First-principles data

| Crystal | Space group | Functional | Result |
|---|---|---|---|
| Li4MnTiO6 | C2 | r²SCAN+U | Ti NQCC (absolute value) 8.55 MHz; highest-frequency Ti NQR line 1.83 MHz |
| tetragonal Bi3SnZnLa2 | P-4m2 | r²SCAN+rVV10 | shear modulus of elasticity 30.1 GPa; tensile modulus 76.7 GPa; Poisson's ratio (μ) 0.27; mass density 8.66 g/cm3; bulk modulus (K) 55.0 GPa; elastic anisotropy index Aᵁ 0.60 |